[rev-vdW-DF2] HfSn2Te6 in C2/m, -0.5% [001] uniaxial strain: cell volume per atom = 31.2 Å3/atom